{"formula": "cubic CsRbHgTe", "sg": "F-43m", "case": "substitutional antimony on the tellurium site (SbTe), 1 out of 8", "xc": "LDA", "total magnetic moment per cell [μ_B]": 1}
{"formula": "tetragonal KNaAl2Si2", "sg": "P4mm", "case": "neutral missing aluminum atom (VAl), calculated in a cell of 48 atoms", "xc": "HSE06", "remark": "doubtful", "total magnetic moment per cell [μ_B]": 1}
{"formula": "In2Al3P3Sb2", "sg": "R3m", "case": "Cd substituting for In (next to 1 P and 3 Sb), 1 in 8", "xc": "HSE06", "remark": "doubtful", "total magnetic moment per cell [μ_B]": 0.000, "largest atomic spin magnetic moment [μ_B]": 0.000}
{"formula": "wolframite-type ScTaO4", "case": "substitutional tellurium on the scandium site (TeSc), 1 out of 8", "xc": "r²SCAN+D3(BJ)-ATM", "total magnetic moment per cell [μ_B]": 1, "largest atomic spin magnetic moment [μ_B]": 0.252}
{"formula": "open-framework Si (Si24)", "sg": "Cmcm", "case": "silver at a substitutional site (AgSi) (site 2 of 3), 1 out of 36", "xc": "HSE06", "remark": "doubtful", "total magnetic moment per cell [μ_B]": 0.500, "largest atomic spin magnetic moment [μ_B]": 0.058}
{"formula": "trigonal Ba3MgTaNbO9", "sg": "P3m1", "case": "neutral missing barium atom (VBa) (site 1 of 3), calculated in a cell of 30 atoms", "xc": "BLYP", "total magnetic moment per cell [μ_B]": 2, "largest atomic spin magnetic moment [μ_B]": 0.387}
{"formula": "HSbS2", "sg": "P-1", "case": "neutral H vacancy, 32-atom cell", "xc": "r²SCAN+D3(BJ)", "total magnetic moment per cell [μ_B]": 1, "largest atomic spin magnetic moment [μ_B]": 0.198}
{"formula": "wolframite-type GaTaO4", "sg": "P2/c", "case": "Lu substituting for Ta, 1 in 8", "xc": "r²SCAN+rVV10", "total magnetic moment per cell [μ_B]": 2, "largest atomic spin magnetic moment [μ_B]": 0.628}
{"formula": "tetragonal BaSrMnO4", "sg": "I4mm", "case": "substitutional aluminum on the manganese site (AlMn), 1 out of 4", "xc": "r²SCAN+rVV10", "total magnetic moment per cell [μ_B]": 2, "largest atomic spin magnetic moment [μ_B]": 2.571}
{"formula": "pseudowollastonite-type SrSiO3", "case": "substitutional scandium on the strontium site (ScSr) (site 1 of 2), 1 out of 6", "xc": "r²SCAN", "total magnetic moment per cell [μ_B]": 1, "largest atomic spin magnetic moment [μ_B]": 0.604}
{"formula": "chalcopyrite AgAlS2", "sg": "I-42d", "case": "Pb substituting for Al, 1 in 8", "xc": "DD-PBE0", "remark": "doubtful", "total magnetic moment per cell [μ_B]": 0.500, "largest atomic spin magnetic moment [μ_B]": 0.065}
{"formula": "trigonal Na2ThAs2", "sg": "P-3m1", "case": "neutral missing thorium atom (VTh), calculated in a cell of 45 atoms", "xc": "TASK", "total magnetic moment per cell [μ_B]": 4, "largest atomic spin magnetic moment [μ_B]": 0.257}
{"formula": "tetragonal SrHfO3", "sg": "I4/mcm", "case": "Y substituting for Hf, 1 in 6", "xc": "r²SCAN+D3(BJ)-ATM", "total magnetic moment per cell [μ_B]": 1}
{"formula": "LiNbO3-type MgTiO3", "case": "substitutional tellurium on the magnesium site (TeMg), 1 out of 8", "xc": "r²SCAN", "total magnetic moment per cell [μ_B]": 2, "largest atomic spin magnetic moment [μ_B]": 0.356}
{"formula": "Ruddlesden-Popper Sr2TiO4", "case": "substitutional copper on the titanium site (CuTi), 1 out of 5", "xc": "r²SCAN", "total magnetic moment per cell [μ_B]": 1, "largest atomic spin magnetic moment [μ_B]": 0.372}
{"formula": "trigonal CdHg4Zn3S8", "sg": "P3m1", "case": "neutral missing mercury atom (VHg) (site 2 of 4), calculated in a cell of 48 atoms", "xc": "r²SCAN", "remark": "doubtful: the moment doesn't fit the electron count, so bands are partly filled on this k-mesh", "total magnetic moment per cell [μ_B]": 0.657, "largest atomic spin magnetic moment [μ_B]": 0.105}
{"formula": "monoclinic AlSBr", "sg": "C2/m", "case": "substitutional cadmium on the aluminum site (CdAl), 1 out of 12", "xc": "SCAN+rVV10", "total magnetic moment per cell [μ_B]": 1.001, "largest atomic spin magnetic moment [μ_B]": 0.432}
{"formula": "double perovskite MgLa2GeO6", "case": "neutral antisite magnesium on the lanthanum sublattice (MgLa), calculated in a cell of 30 atoms", "xc": "r²SCAN", "total magnetic moment per cell [μ_B]": 1, "largest atomic spin magnetic moment [μ_B]": 0.123}
{"formula": "rhombohedral LiLuS2", "sg": "R-3m", "case": "substitutional arsenic on the sulfur site (AsS), 1 out of 14", "xc": "LDA", "remark": "doubtful: the moment doesn't fit the electron count, so bands are partly filled on this k-mesh", "total magnetic moment per cell [μ_B]": 0.549, "largest atomic spin magnetic moment [μ_B]": 0.144}
{"formula": "tetragonal Sr2SnO4", "sg": "P4_2/ncm", "case": "substitutional gold on the tin site (AuSn), 1 out of 4", "xc": "PBEsol", "remark": "doubtful: the moment doesn't fit the electron count, so bands are partly filled on this k-mesh", "total magnetic moment per cell [μ_B]": 0.778, "largest atomic spin magnetic moment [μ_B]": 0.279}
{"formula": "Li2MnSiO4", "sg": "Pmn21", "case": "Bi substituting for Mn, 1 in 4", "xc": "PBEsol", "total magnetic moment per cell [μ_B]": 16, "largest atomic spin magnetic moment [μ_B]": 4.113}
{"formula": "rhombohedral Ba3Cr2S6", "sg": "R-3c", "case": "neutral missing barium atom (VBa), calculated in a cell of 44 atoms", "xc": "r²SCAN", "remark": "not the ground state", "total magnetic moment per cell [μ_B]": 22, "largest atomic spin magnetic moment [μ_B]": 2.904}
{"formula": "rhombohedral Zn3Al2Se6", "sg": "R3", "case": "substitutional bismuth on the selenium site (BiSe) (site 1 of 4), 1 out of 24", "xc": "HSE06", "total magnetic moment per cell [μ_B]": 1, "largest atomic spin magnetic moment [μ_B]": 0.236}
{"formula": "rock-salt CaO", "sg": "Fm-3m", "case": "Sc substituting for Ca, 6.25% Sc", "xc": "PBEsol", "remark": "doubtful: the moment doesn't fit the electron count, so bands are partly filled on this k-mesh", "total magnetic moment per cell [μ_B]": 0.778, "largest atomic spin magnetic moment [μ_B]": 0.110}